First-principles data

formula	space group	theory	result
ScZrPt₆	#123	r2SCAN meta-GGA	real part of the dielectric function at 633 nm 17; imaginary permittivity ε″ at 633 nm 39
ZrPd₈Zn₂	#12	r2SCAN meta-GGA	magnitude of e²qQ/h at the Zn site 5.61 MHz; highest ν_NQR(Zn) 1.67 MHz